Relaxed structures from a DFT study of Ag on Zn's site next to N on O's site in ZnO (P63mc)

They can include metastable forms and reference structures, such as a clean host or a free molecule. Learned potentials proposed many of the starting structures, and made any amorphous part.

A periodic cell (AgNO149Zn149, charge +2, net moment 2 μB), relaxed in DD-r2SCAN (23.1% exact exchange):
300
Lattice="16.1289 0 0 -8.0644 13.968 0 0 0 15.5288" pbc="T T T"
Zn 0.024 1.869 0.007
Zn -1.598 4.677 0.005
Zn 1.602 10.219 0.005
Zn 4.845 10.219 0.007
Zn 6.472 13.025 0.009
O 6.411 1.885 1.931
O 8.025 4.679 1.931
O 11.307 4.675 1.94
O -0.008 13.013 1.94
Zn 11.298 0.927 2.035
O 0 1.865 1.981
O 3.218 1.87 1.958
O 9.648 1.88 2.018
O 12.925 1.88 1.978
O -1.612 4.66 1.978
O 1.607 4.659 1.966
O 4.824 4.664 1.96
O 0.001 7.449 1.957
O 9.672 7.448 1.967
O -3.226 7.455 1.959
O 3.22 7.454 1.966
O 6.441 7.453 1.958
O -4.842 10.245 1.96
O -1.618 10.241 1.959
O 1.609 10.24 1.978
O 4.836 10.242 1.981
O 8.066 10.246 1.968
O -6.453 13.034 1.968
O -3.227 13.042 1.967
O 3.221 13.009 1.978
O 6.449 13.038 1.985
Zn 7.957 0.894 2.541
Zn 9.655 3.837 2.541
Zn 1.623 0.926 2.569
Zn 4.82 0.935 2.584
Zn 14.539 0.923 2.581
Zn 0.004 3.732 2.583
Zn 3.22 3.729 2.577
Zn 6.433 3.735 2.579
Zn 12.898 3.759 2.575
Zn -1.614 6.534 2.568
Zn 1.61 6.52 2.576
Zn 4.832 6.521 2.577
Zn 8.052 6.533 2.584
Zn 11.292 6.538 2.585
Zn -3.233 9.316 2.573
Zn -0.014 9.305 2.568
Zn 3.221 9.305 2.583
Zn 6.461 9.306 2.569
Zn 9.68 9.312 2.58
Zn -4.837 12.103 2.58
Zn -1.629 12.094 2.585
Zn 1.581 12.093 2.575
Zn 4.857 12.09 2.581
Zn 8.075 12.099 2.588
O 7.937 0.834 4.48
O 1.626 0.917 4.541
Ag 10.037 1.655 4.498
O 3.215 3.73 4.548
O 9.698 3.884 4.48
O -1.613 6.538 4.542
O 1.608 6.521 4.548
O 4.829 6.525 4.548
O -3.233 9.316 4.542
O -0.017 9.301 4.542
O 6.471 9.308 4.541
O 4.824 0.932 4.55
O 14.522 0.918 4.566
O -0.017 3.719 4.562
O 6.444 3.729 4.551
O 12.9 3.747 4.562
O 8.056 6.531 4.55
O 11.307 6.549 4.555
O 3.222 9.33 4.562
O 9.681 9.312 4.551
O -4.837 12.102 4.551
O -1.631 12.075 4.555
O 1.592 12.096 4.562
O 4.853 12.107 4.566
O 8.062 12.107 4.562
Zn 0.069 1.862 5.165
Zn 3.231 1.871 5.159
Zn 6.456 1.866 5.154
Zn -1.583 4.718 5.175
Zn 1.613 4.662 5.165
Zn 4.831 4.66 5.161
Zn 8.063 4.651 5.154
Zn 11.277 4.701 5.184
Zn 0.004 7.447 5.169
Zn 3.22 7.447 5.165
Zn 6.446 7.441 5.159
Zn 9.672 7.448 5.158
Zn -3.22 7.472 5.168
Zn -4.839 10.243 5.164
Zn -1.629 10.226 5.168
Zn 1.574 10.186 5.175
Zn 4.873 10.184 5.165
Zn 8.078 10.237 5.168
Zn -6.439 13.028 5.168
Zn -3.227 13.042 5.158
Zn -0.046 13.025 5.184
Zn 6.477 13.022 5.21
Zn 13.259 2.08 5.333
Zn 3.215 12.619 5.333
N 10.257 1.527 6.631
O 0.027 1.868 7.131
O 3.2 1.878 7.129
O 6.378 1.877 7.138
O -1.623 4.649 7.142
O 1.6 4.663 7.133
O 4.819 4.667 7.133
O 8.015 4.712 7.138
O 0.002 7.448 7.137
O 9.681 7.443 7.139
O -3.207 7.452 7.139
O 3.213 7.457 7.133
O 6.425 7.464 7.129
O -4.832 10.239 7.136
O -1.606 10.226 7.139
O 4.847 10.216 7.131
O 8.068 10.237 7.14
O 1.614 10.255 7.142
O -6.444 13.036 7.14
O -3.218 13.037 7.139
O 13.037 1.862 7.204
O 9.294 2.083 7.195
O 11.31 4.66 7.165
O 3.293 12.92 7.205
O 0.007 13.017 7.165
O 6.466 13.028 7.177
Zn 1.629 0.923 7.769
Zn 4.771 0.929 7.755
Zn 14.652 0.893 7.848
Zn 0.005 3.731 7.763
Zn 3.212 3.736 7.753
Zn 6.422 3.742 7.755
Zn 12.914 3.756 7.838
Zn -1.602 6.522 7.766
Zn 1.612 6.519 7.76
Zn 4.822 6.524 7.753
Zn 8.033 6.579 7.755
Zn 11.313 6.562 7.761
Zn -3.225 9.311 7.761
Zn 0.002 9.301 7.766
Zn 3.223 9.304 7.763
Zn 6.467 9.302 7.769
Zn 9.688 9.31 7.753
Zn 4.94 12.006 7.848
Zn -4.832 12.098 7.753
Zn -1.639 12.064 7.761
Zn 1.591 12.08 7.838
Zn 8.103 12.083 7.774
Zn 11.652 0.722 7.9
Zn 7.772 0.803 7.867
Zn 9.642 4.042 7.867
O 1.61 0.927 9.733
O 4.838 0.931 9.724
O -0.003 3.719 9.729
O 3.22 3.724 9.722
O 6.45 3.726 9.726
O -1.613 6.513 9.73
O 1.611 6.519 9.728
O 4.836 6.524 9.722
O 8.064 6.519 9.725
O 11.292 6.512 9.727
O -3.224 9.311 9.727
O 0.004 9.314 9.73
O 3.229 9.317 9.73
O 6.453 9.316 9.733
O 9.68 9.311 9.721
O -4.836 12.104 9.721
O -1.606 12.107 9.727
O 8.07 12.102 9.738
O 8.058 0.927 9.768
O 11.314 0.917 9.765
O 14.519 0.925 9.791
O 9.678 3.732 9.768
O 12.901 3.712 9.785
O 1.623 12.112 9.785
O 4.846 12.105 9.791
Zn 3.223 1.867 10.348
Zn 1.613 4.659 10.348
Zn 4.826 4.663 10.337
Zn 3.223 7.448 10.348
Zn 6.446 7.45 10.348
Zn -3.222 7.453 10.349
Zn 9.678 7.454 10.343
Zn -4.838 10.243 10.345
Zn -1.614 10.238 10.349
Zn -3.229 13.034 10.343
Zn 0.022 1.872 10.381
Zn 6.423 1.88 10.374
Zn 9.68 1.861 10.368
Zn 12.926 1.868 10.44
Zn -1.596 4.664 10.368
Zn 8.035 4.672 10.374
Zn 11.301 4.674 10.394
Zn 0.001 7.449 10.351
Zn 1.615 10.224 10.368
Zn 4.841 10.218 10.381
Zn 8.073 10.236 10.356
Zn -6.441 13.033 10.356
Zn -0.011 13.018 10.394
Zn 3.232 13.014 10.44
Zn 6.478 13.021 10.399
O 0.004 1.867 12.341
O 3.223 1.865 12.313
O 6.447 1.866 12.33
O 9.69 1.855 12.346
O -1.607 4.657 12.33
O 1.61 4.657 12.315
O 4.83 4.661 12.304
O 8.059 4.658 12.33
O 11.289 4.66 12.348
O -3.224 7.449 12.314
O -0.001 7.45 12.317
O 3.223 7.452 12.315
O 6.447 7.451 12.313
O 9.676 7.452 12.308
O -4.839 10.243 12.311
O -1.612 10.242 12.314
O 1.615 10.237 12.33
O 4.837 10.237 12.341
O 8.065 10.241 12.321
O -6.449 13.038 12.321
O -3.228 13.036 12.308
O -0.004 13.036 12.348
O 12.895 1.854 12.399
O 3.229 13.048 12.399
O 6.46 13.032 12.356
Zn 1.622 0.928 12.945
Zn 4.826 0.925 12.93
Zn 8.051 0.933 12.938
Zn 3.223 3.728 12.931
Zn 6.433 3.735 12.931
Zn 9.669 3.735 12.938
Zn 12.913 3.747 12.948
Zn -1.612 6.526 12.939
Zn 1.613 6.518 12.933
Zn 4.834 6.519 12.931
Zn 8.063 6.532 12.93
Zn 11.288 6.539 12.938
Zn -3.228 9.313 12.93
Zn -0.007 9.307 12.939
Zn 6.459 9.306 12.945
Zn 9.682 9.312 12.935
Zn -4.837 12.102 12.935
Zn -1.632 12.097 12.938
Zn 1.599 12.086 12.948
Zn 11.282 0.935 13.027
Zn 14.54 0.923 12.959
Zn 0.008 3.732 12.953
Zn 3.224 9.301 12.953
Zn 4.858 12.089 12.959
Zn 8.083 12.095 12.952
O 1.615 0.927 14.912
O 4.823 0.923 14.894
O 8.045 0.93 14.915
O 14.536 0.922 14.931
O -0.002 3.726 14.921
O 3.221 3.727 14.9
O 6.437 3.733 14.893
O 9.668 3.741 14.915
O 12.91 3.747 14.917
O -1.616 6.525 14.907
O 1.612 6.519 14.903
O 4.835 6.521 14.9
O 8.063 6.535 14.894
O 11.286 6.535 14.902
O -3.23 9.314 14.897
O -0.007 9.311 14.907
O 3.224 9.313 14.921
O 6.456 9.312 14.912
O 9.678 9.314 14.902
O -4.84 12.104 14.902
O -1.629 12.101 14.901
O 1.597 12.088 14.917
O 4.856 12.092 14.931
O 8.071 12.101 14.918
O 11.282 0.936 15.057
Zn 3.225 1.868 15.519
Zn 6.414 1.875 15.498
Zn 9.603 1.905 15.499
Zn 12.971 1.905 15.483
Zn 1.617 4.661 15.524
Zn 4.827 4.663 15.521
Zn 8.034 4.682 15.498
Zn 11.291 4.683 15.504
Zn 0.001 7.449 15.516
Zn 3.223 7.444 15.524
Zn 6.446 7.447 15.519
Zn -3.228 7.459 15.519
Zn 9.673 7.458 15.526
Zn -4.84 10.244 15.519
Zn -1.623 10.24 15.519
Zn 8.072 10.237 15.526
Zn -6.443 13.033 15.526
Zn -3.235 13.036 15.526
Zn -0.023 13.022 15.504
Zn 3.222 12.956 15.483

A periodic cell (AgNO149Zn149, net moment 2 μB), relaxed in DD-r2SCAN (23.1% exact exchange):
300
Lattice="16.1289 0 0 -8.0644 13.968 0 0 0 15.5288" pbc="T T T"
Zn -0.104 1.873 0.017
Zn 3.328 1.867 0.02
Zn 6.492 1.873 0
Zn 9.676 1.87 0.001
Zn 12.861 1.875 0.001
Zn 1.611 4.639 0
Zn -1.63 4.667 -0.001
Zn -3.227 7.45 -0.001
Zn 6.451 7.45 -0.002
Zn 1.613 10.237 -0.001
Zn -6.448 12.931 0.034
O -0.026 1.873 1.988
O 3.249 1.871 1.988
O 6.461 1.868 1.971
O 9.676 1.868 1.971
O 12.891 1.869 1.972
O -1.622 4.664 1.97
O 1.612 4.654 1.972
O 4.844 4.663 1.969
O 8.066 4.664 1.964
O 11.286 4.664 1.964
O -0.001 7.449 1.969
O 3.225 7.449 1.969
O -3.23 7.457 1.968
O 6.454 7.456 1.968
O 9.676 7.46 1.962
O -1.612 10.243 1.968
O 1.612 10.242 1.969
O 4.836 10.243 1.968
O -4.84 10.256 1.962
O 8.064 10.256 1.962
O -6.452 13.047 1.967
O -3.223 13.04 1.967
O 0.002 13.037 1.967
O 3.223 13.038 1.967
O 6.448 13.04 1.968
Zn 4.858 0.931 2.599
Zn 8.07 0.93 2.588
Zn 11.283 0.93 2.589
Zn 14.495 0.932 2.598
Zn 1.611 0.958 2.572
Zn -0.008 3.739 2.592
Zn 3.231 3.738 2.592
Zn 6.457 3.731 2.585
Zn 9.676 3.731 2.585
Zn 12.895 3.732 2.586
Zn -1.617 6.526 2.586
Zn 1.612 6.518 2.584
Zn 4.841 6.525 2.586
Zn 8.067 6.524 2.583
Zn 11.286 6.525 2.583
Zn -3.227 9.318 2.584
Zn 0 9.31 2.587
Zn 3.225 9.31 2.587
Zn 6.452 9.317 2.584
Zn 9.676 9.319 2.58
Zn -4.828 12.112 2.596
Zn -1.608 12.104 2.584
Zn 1.613 12.103 2.586
Zn 4.833 12.105 2.584
Zn 8.053 12.112 2.595
O 1.612 0.935 4.543
O 9.677 9.316 4.548
O 4.842 0.932 4.563
O 8.065 0.93 4.557
O 11.288 0.93 4.557
O 14.51 0.932 4.563
O -0.003 3.729 4.56
O 3.227 3.728 4.559
O 6.454 3.728 4.554
O 9.676 3.728 4.555
O 12.899 3.728 4.555
O -1.615 6.522 4.555
O 1.612 6.52 4.553
O 4.839 6.522 4.555
O 8.065 6.522 4.553
O 11.288 6.523 4.553
O -3.227 9.316 4.552
O 0 9.311 4.556
O 3.225 9.311 4.557
O 6.452 9.316 4.552
O -4.841 12.11 4.558
O -1.611 12.105 4.552
O 1.612 12.104 4.555
O 4.836 12.105 4.553
O 8.066 12.111 4.557
Zn -0.001 1.864 5.171
Zn 3.224 1.864 5.171
Zn 6.456 1.868 5.174
Zn 9.677 1.866 5.173
Zn 12.897 1.868 5.175
Zn -1.618 4.66 5.173
Zn 1.612 4.659 5.172
Zn 4.842 4.659 5.173
Zn 8.065 4.661 5.174
Zn 11.288 4.661 5.174
Zn 0 7.449 5.175
Zn 3.225 7.449 5.175
Zn -3.228 7.452 5.172
Zn 6.452 7.452 5.172
Zn 9.676 7.454 5.172
Zn -4.84 10.244 5.171
Zn -1.613 10.243 5.173
Zn 1.612 10.242 5.174
Zn 4.837 10.243 5.173
Zn 8.065 10.244 5.171
Zn -6.452 13.048 5.176
Zn -3.221 13.037 5.173
Zn 0.001 13.036 5.174
Zn 3.224 13.036 5.174
Zn 6.446 13.037 5.173
O 0.002 1.86 7.141
O 3.223 1.86 7.141
O 6.455 1.865 7.141
O 9.677 1.864 7.142
O 12.899 1.865 7.141
O -1.616 4.656 7.14
O 1.612 4.657 7.138
O 4.841 4.656 7.14
O 8.064 4.657 7.143
O 11.289 4.658 7.143
O -3.226 7.449 7.141
O 0 7.447 7.144
O 3.224 7.447 7.144
O 6.451 7.449 7.141
O 9.677 7.451 7.141
O -4.839 10.239 7.137
O -1.612 10.242 7.142
O 1.612 10.241 7.144
O 4.837 10.242 7.142
O 8.064 10.239 7.137
O -6.452 13.039 7.146
O -3.22 13.034 7.137
O 0 13.035 7.142
O 3.225 13.036 7.143
O 6.445 13.035 7.137
Zn -4.833 12.103 7.747
Zn 8.058 12.103 7.747
Zn 1.612 0.934 7.773
Zn 4.841 0.931 7.752
Zn 8.065 0.931 7.759
Zn 11.289 0.931 7.759
Zn 14.513 0.931 7.753
Zn -0.001 3.726 7.755
Zn 3.225 3.727 7.754
Zn 6.451 3.726 7.763
Zn 9.677 3.726 7.761
Zn 12.902 3.726 7.763
Zn -1.613 6.517 7.761
Zn 1.612 6.515 7.766
Zn 4.838 6.517 7.761
Zn 8.064 6.519 7.76
Zn 11.289 6.519 7.76
Zn -3.225 9.31 7.759
Zn 0 9.309 7.761
Zn 3.225 9.309 7.761
Zn 6.45 9.311 7.759
Zn 9.677 9.312 7.762
Zn -1.611 12.104 7.763
Zn 1.613 12.104 7.761
Zn 4.836 12.104 7.763
O 1.613 0.926 9.748
O 4.85 0.922 9.715
O 8.068 0.928 9.727
O 11.287 0.928 9.727
O 14.505 0.923 9.716
O 0.001 3.732 9.719
O 3.224 3.732 9.718
O 6.45 3.725 9.732
O 9.677 3.726 9.73
O 12.903 3.725 9.732
O -1.612 6.516 9.729
O 1.612 6.514 9.735
O 4.837 6.516 9.729
O 8.064 6.518 9.73
O 11.289 6.518 9.73
O -3.221 9.306 9.727
O 0.001 9.307 9.731
O 3.224 9.307 9.731
O 6.446 9.306 9.728
O 9.677 9.311 9.731
O -4.822 12.093 9.712
O -1.608 12.1 9.732
O 1.613 12.101 9.73
O 4.833 12.101 9.732
O 8.047 12.093 9.712
Zn -0.013 1.866 10.347
Zn 3.239 1.867 10.343
Zn 6.453 1.86 10.346
Zn 9.677 1.863 10.344
Zn 12.901 1.86 10.347
Zn 8.063 4.655 10.349
Zn 11.29 4.655 10.349
Zn -3.225 7.444 10.345
Zn 0 7.444 10.349
Zn 3.225 7.445 10.349
Zn 6.449 7.445 10.346
Zn 9.677 7.448 10.348
Zn -4.835 10.237 10.346
Zn -1.611 10.238 10.346
Zn 1.613 10.24 10.345
Zn 4.836 10.239 10.346
Zn 8.06 10.238 10.346
Zn -6.452 13.011 10.307
Zn -3.223 13.036 10.342
Zn 0.002 13.037 10.346
Zn 3.223 13.037 10.346
Zn 6.448 13.036 10.343
Zn 1.612 4.648 10.354
Zn -1.61 4.652 10.353
Zn 4.835 4.652 10.353
O -6.451 12.794 12.242
O -0.167 1.948 12.278
O 3.396 1.949 12.274
O 6.498 1.866 12.313
O 9.677 1.867 12.313
O 12.857 1.866 12.314
O -1.632 4.681 12.321
O 1.613 4.655 12.329
O 4.857 4.681 12.322
O 8.068 4.659 12.319
O 11.285 4.659 12.319
O -3.225 7.442 12.316
O 0.003 7.449 12.321
O 3.222 7.449 12.321
O 6.45 7.442 12.316
O 9.677 7.444 12.319
O -4.817 10.196 12.316
O -1.604 10.237 12.319
O 1.613 10.239 12.317
O 4.829 10.237 12.319
O 8.042 10.197 12.317
O -3.212 13.027 12.318
O 0.007 13.031 12.318
O 3.219 13.031 12.318
O 6.438 13.028 12.319
Zn 4.889 0.927 12.929
Zn 8.084 0.924 12.937
Zn 11.271 0.924 12.937
Zn 14.467 0.928 12.931
Zn -0.017 3.745 12.942
Zn 3.242 3.745 12.941
Zn 6.453 3.723 12.928
Zn 9.677 3.725 12.932
Zn 12.901 3.724 12.929
Zn -1.613 6.527 12.939
Zn 1.612 6.515 12.938
Zn 4.838 6.527 12.939
Zn 8.063 6.517 12.932
Zn 11.29 6.517 12.932
Zn -3.205 9.293 12.936
Zn 0.006 9.307 12.936
Zn 3.219 9.307 12.936
Zn 6.431 9.293 12.937
Zn 9.677 9.308 12.926
Zn -4.8 12.057 12.92
Zn -1.6 12.097 12.933
Zn 1.613 12.097 12.936
Zn 4.826 12.098 12.934
Zn 8.027 12.058 12.921
Ag 1.619 0.835 13.035
O 4.897 0.923 14.908
O 8.081 0.923 14.909
O 11.271 0.923 14.909
O 14.455 0.925 14.91
O -0.017 3.725 14.924
O 3.238 3.719 14.924
O 6.458 3.73 14.906
O 9.676 3.728 14.907
O 12.893 3.731 14.906
O -1.615 6.525 14.912
O 1.613 6.504 14.912
O 4.838 6.524 14.912
O 8.064 6.528 14.906
O 11.288 6.528 14.906
O -3.219 9.313 14.91
O 0.004 9.304 14.908
O 3.221 9.304 14.908
O 6.444 9.314 14.91
O 9.677 9.327 14.905
O -4.83 12.112 14.904
O -1.604 12.096 14.907
O 1.613 12.096 14.908
O 4.831 12.097 14.907
O 8.059 12.116 14.906
N 1.608 1.018 15.061
Zn 4.851 4.665 15.527
Zn 8.068 4.666 15.521
Zn 11.284 4.666 15.521
Zn 0.004 7.443 15.527
Zn 3.22 7.443 15.527
Zn 9.676 7.459 15.519
Zn -4.828 10.232 15.521
Zn -1.603 10.237 15.526
Zn 4.828 10.238 15.527
Zn 8.054 10.234 15.521
Zn -3.205 13.035 15.525
Zn 0.006 13.032 15.525
Zn 3.22 13.033 15.525
Zn 6.432 13.038 15.526

A periodic cell (AgNO149Zn149, charge -1, net moment 1 μB), relaxed in DD-r2SCAN (23.1% exact exchange):
300
Lattice="16.1289 0 0 -8.0644 13.968 0 0 0 15.5288" pbc="T T T"
Zn 9.677 1.867 0.003
Zn -3.23 7.448 0.003
Zn 6.455 7.448 0.003
Zn 1.612 10.243 0
O -0.03 1.88 1.986
O 3.255 1.88 1.986
O 6.465 1.866 1.97
O 9.677 1.866 1.973
O 12.888 1.866 1.97
O -1.624 4.667 1.97
O 1.612 4.662 1.965
O 4.849 4.667 1.97
O 8.068 4.658 1.966
O 11.286 4.658 1.966
O -3.229 7.448 1.973
O 6.454 7.448 1.973
O 9.677 7.445 1.966
O -0.001 7.454 1.969
O 3.226 7.454 1.969
O -4.835 10.229 1.97
O -1.61 10.241 1.969
O 1.612 10.243 1.972
O 4.835 10.241 1.969
O 8.06 10.229 1.97
O -6.452 13.003 1.986
O -3.221 13.034 1.965
O 0.003 13.035 1.969
O 3.221 13.035 1.969
O 6.445 13.034 1.965
Zn 1.612 0.931 2.508
Zn 4.847 0.931 2.575
Zn 8.068 0.928 2.586
Zn 11.286 0.928 2.586
Zn 14.506 0.931 2.575
Zn -0.004 3.733 2.575
Zn 3.229 3.733 2.575
Zn 6.454 3.727 2.581
Zn 9.677 3.727 2.586
Zn 12.899 3.727 2.581
Zn -1.613 6.523 2.586
Zn 1.612 6.52 2.578
Zn 4.838 6.523 2.586
Zn 8.065 6.518 2.586
Zn 11.288 6.518 2.586
Zn -3.222 9.31 2.586
Zn 0 9.313 2.587
Zn 3.224 9.313 2.587
Zn 6.446 9.31 2.586
Zn 9.677 9.309 2.581
Zn -4.834 12.098 2.575
Zn -1.612 12.105 2.578
Zn 1.612 12.105 2.587
Zn 4.837 12.105 2.578
Zn 8.059 12.098 2.575
O 1.612 0.931 4.51
O 1.612 6.526 4.549
O -1.607 12.102 4.549
O 4.831 12.102 4.549
O 4.846 0.93 4.55
O 8.068 0.929 4.556
O 11.286 0.929 4.556
O 14.507 0.93 4.55
O -0.003 3.733 4.55
O 3.228 3.733 4.55
O 6.456 3.728 4.552
O 9.677 3.726 4.557
O 12.898 3.728 4.552
O -1.614 6.523 4.556
O 4.838 6.523 4.556
O 8.065 6.518 4.557
O 11.289 6.518 4.557
O -3.223 9.31 4.556
O 0.001 9.313 4.558
O 3.224 9.313 4.558
O 6.447 9.31 4.556
O 9.677 9.306 4.552
O -4.834 12.099 4.55
O 1.612 12.104 4.558
O 8.058 12.099 4.55
Zn 0.006 1.858 5.138
Zn 3.218 1.858 5.138
Zn -6.452 13.045 5.138
Zn 6.453 1.864 5.165
Zn 9.677 1.863 5.174
Zn 12.9 1.864 5.165
Zn -1.616 4.657 5.165
Zn 1.612 4.66 5.156
Zn 4.841 4.657 5.165
Zn 8.064 4.656 5.176
Zn 11.289 4.656 5.176
Zn -3.227 7.449 5.174
Zn 0 7.45 5.174
Zn 3.224 7.45 5.174
Zn 6.451 7.449 5.174
Zn 9.677 7.449 5.176
Zn -4.84 10.241 5.165
Zn -1.613 10.244 5.174
Zn 1.612 10.243 5.177
Zn 4.837 10.244 5.174
Zn 8.064 10.241 5.165
Zn -3.223 13.035 5.156
Zn -0.001 13.036 5.174
Zn 3.225 13.036 5.174
Zn 6.448 13.035 5.156
O 0.001 1.861 7.115
O 3.223 1.861 7.115
O 6.457 1.866 7.132
O 9.677 1.863 7.143
O 12.897 1.866 7.132
O -1.62 4.659 7.132
O 1.612 4.664 7.123
O 4.844 4.659 7.132
O 8.065 4.657 7.145
O 11.288 4.657 7.145
O -3.227 7.449 7.143
O 6.452 7.449 7.143
O 9.677 7.448 7.145
O 0 7.451 7.143
O 3.225 7.451 7.143
O -4.84 10.237 7.132
O -1.612 10.243 7.143
O 1.612 10.243 7.147
O 4.837 10.243 7.143
O 8.064 10.237 7.132
O -6.452 13.039 7.115
O -3.219 13.033 7.123
O 0 13.036 7.143
O 3.224 13.036 7.143
O 6.444 13.033 7.123
Zn 1.612 0.931 7.748
Zn 4.837 0.93 7.733
Zn 14.516 0.93 7.733
Zn 0.001 3.725 7.733
Zn 3.224 3.725 7.733
Zn -4.839 12.107 7.733
Zn 8.063 12.107 7.733
Zn 8.062 0.932 7.76
Zn 11.292 0.932 7.76
Zn 6.449 3.724 7.761
Zn 9.677 3.725 7.764
Zn 12.904 3.724 7.761
Zn -1.613 6.517 7.76
Zn 1.612 6.516 7.763
Zn 4.838 6.517 7.76
Zn 8.064 6.519 7.764
Zn 11.29 6.519 7.764
Zn -3.228 9.313 7.76
Zn -0.002 9.311 7.764
Zn 3.226 9.311 7.764
Zn 6.452 9.313 7.76
Zn 9.677 9.314 7.761
Zn -1.616 12.107 7.763
Zn 1.612 12.107 7.764
Zn 4.84 12.107 7.763
O 1.612 0.931 9.719
O 4.853 0.92 9.692
O 8.066 0.93 9.727
O 11.287 0.93 9.727
O 14.5 0.92 9.692
O 0.001 3.743 9.692
O 3.223 3.743 9.692
O 6.449 3.724 9.728
O 9.677 3.726 9.732
O 12.904 3.724 9.728
O -1.614 6.521 9.727
O 1.612 6.522 9.731
O 4.838 6.521 9.727
O 8.065 6.518 9.732
O 11.289 6.518 9.732
O -3.224 9.311 9.727
O -0.001 9.312 9.733
O 3.225 9.312 9.733
O 6.449 9.311 9.727
O 9.677 9.314 9.728
O -4.822 12.098 9.692
O -1.61 12.104 9.731
O 1.612 12.106 9.733
O 4.835 12.104 9.731
O 8.047 12.098 9.692
Zn -0.015 1.871 10.322
Zn 3.24 1.871 10.322
Zn 9.677 1.862 10.348
Zn 1.612 4.649 10.343
Zn -3.226 7.45 10.348
Zn -0.002 7.447 10.35
Zn 3.226 7.447 10.35
Zn 6.45 7.45 10.348
Zn -1.616 10.244 10.35
Zn 1.612 10.243 10.349
Zn 4.841 10.244 10.35
Zn -6.452 13.02 10.322
Zn -3.233 13.041 10.343
Zn -0.002 13.039 10.35
Zn 3.227 13.039 10.35
Zn 6.457 13.041 10.343
Zn 6.443 1.858 10.35
Zn 12.91 1.858 10.35
Zn -1.606 4.652 10.35
Zn 4.83 4.652 10.35
Zn 8.06 4.654 10.352
Zn 11.293 4.654 10.352
Zn 9.677 7.454 10.352
Zn -4.839 10.252 10.35
Zn 8.063 10.252 10.35
O -0.236 1.998 12.227
O 3.46 1.998 12.227
O -6.452 12.766 12.227
O 6.504 1.865 12.312
O 9.677 1.865 12.316
O 12.849 1.865 12.312
O -1.643 4.701 12.312
O 1.612 4.668 12.314
O 4.867 4.701 12.312
O 8.068 4.659 12.32
O 11.285 4.659 12.32
O -3.228 7.449 12.316
O 6.453 7.449 12.316
O 9.677 7.445 12.32
O 0.002 7.457 12.321
O 3.222 7.457 12.321
O -4.815 10.196 12.312
O -1.606 10.242 12.321
O 1.612 10.243 12.319
O 4.83 10.242 12.321
O 8.039 10.196 12.312
O -3.216 13.031 12.314
O 0.005 13.031 12.321
O 3.22 13.031 12.321
O 6.441 13.031 12.314
Ag 1.612 0.931 12.949
Zn 4.877 0.931 12.939
Zn 8.081 0.924 12.942
Zn 11.272 0.924 12.942
Zn 14.476 0.931 12.939
Zn 6.446 3.722 12.925
Zn 9.677 3.724 12.933
Zn 12.908 3.722 12.925
Zn -0.02 3.759 12.939
Zn 3.245 3.759 12.939
Zn -1.616 6.537 12.942
Zn 1.612 6.52 12.939
Zn 4.84 6.537 12.942
Zn 8.063 6.519 12.933
Zn 11.29 6.519 12.933
Zn -3.212 9.301 12.942
Zn 0.003 9.314 12.94
Zn 3.221 9.314 12.94
Zn 6.436 9.301 12.942
Zn 9.677 9.318 12.925
Zn -4.82 12.072 12.939
Zn -1.612 12.105 12.939
Zn 1.612 12.101 12.94
Zn 4.836 12.105 12.939
Zn 8.044 12.072 12.939
O 4.883 0.935 14.91
O 8.078 0.927 14.914
O 11.275 0.927 14.914
O 14.47 0.935 14.91
O 6.461 3.731 14.904
O 9.677 3.725 14.907
O 12.892 3.731 14.904
O -0.026 3.762 14.91
O 3.251 3.762 14.91
O -1.617 6.533 14.914
O 1.612 6.521 14.911
O 4.841 6.533 14.914
O 8.064 6.519 14.907
O 11.29 6.519 14.907
O -3.215 9.302 14.914
O 0.002 9.314 14.912
O 3.222 9.314 14.912
O 6.44 9.302 14.914
O 9.677 9.3 14.904
O -4.82 12.065 14.91
O -1.612 12.105 14.911
O 1.612 12.103 14.912
O 4.836 12.105 14.911
O 8.044 12.065 14.91
N 1.612 0.931 15.133
Zn -0.019 1.873 15.505
Zn 3.244 1.873 15.505
Zn 6.471 1.871 15.526
Zn 12.882 1.871 15.526
Zn 1.612 4.641 15.515
Zn -1.631 4.669 15.526
Zn 4.855 4.669 15.526
Zn 8.068 4.658 15.521
Zn 11.286 4.658 15.521
Zn 0.002 7.449 15.525
Zn 3.223 7.449 15.525
Zn 9.677 7.445 15.521
Zn -4.837 10.222 15.526
Zn -1.613 10.246 15.525
Zn 4.837 10.246 15.525
Zn 8.061 10.222 15.525
Zn -6.452 13.015 15.505
Zn -3.239 13.044 15.515
Zn -0.002 13.035 15.525
Zn 3.227 13.035 15.525
Zn 6.464 13.044 15.515
